{"formula": "ordered W0.5Mo0.5Te2", "sg": "#51", "xc": "r2SCAN+D4", "E_form [eV atom⁻¹]": -0.20}
{"formula": "Ba2B3S6Br", "sg": "P-1", "xc": "HSE06 hybrid DFT", "calculated energy gap [eV]": 3.73}
{"formula": "NaBaP", "sg": "#189", "xc": "r2SCAN+rVV10", "density [g/cm3]": 3.77, "energy above the convex hull of competing phases [meV/atom]": -75, "cohesive energy per atom [eV atom⁻¹]": 3.29}
{"formula": "PbY2I2", "sg": "P-3m1", "xc": "r2SCAN+rVV10", "magnetic moment [μB/atom]": 0.00}
{"formula": "Ca2PdPt2", "sg": "#71", "xc": "r2SCAN meta-GGA", "density [g/cm3]": 9.18, "cohesive energy per atom [eV atom⁻¹]": 4.84, "DOS at EF [per eV per atom]": 0.363}
{"formula": "KVWO6", "sg": "#76", "xc": "r2SCAN meta-GGA", "magnetic moment [μB/atom]": 0.00}
{"formula": "ThPd2B2C", "sg": "I4/mmm", "xc": "PBEsol with the coupling to phonons", "linear specific heat coefficient [mJ/(mol K²)]": 16.33}
{"formula": "Ca2AgReO6", "sg": "#14", "xc": "r2SCAN meta-GGA", "magnetic moment [μB/atom]": 0.00}
{"formula": "LaBr4O2(ClO2)", "sg": "#7", "xc": "r2SCAN+rVV10", "E_form [eV atom⁻¹]": -0.92}
{"formula": "InAlO2", "sg": "P213", "xc": "HSE06 hybrid DFT", "calculated energy gap [eV]": 2.19}
{"formula": "ScNb2Zn2", "sg": "#139", "xc": "r2SCAN meta-GGA", "E_form [eV atom⁻¹]": -0.10}
{"formula": "ordered Hf0.5Zr0.5H3", "sg": "#200", "xc": "r2SCAN meta-GGA", "mean atomic volume [Å³ per atom]": 7.0}